Calculated properties

Task: estimate the ωB97M-V//r²SCAN+rVV10 result for tetrakis(ethylmethylamido)hafnium adsorbed on amorphous SiO2 with 4.1 F per nm² (1.45 nm² cell) (remark: not checked against measurements; one patch of a glass that a learned potential made; the slab has a lower form).
Answer: non-dissociative adsorption energy (negative if bound) -1.41 eV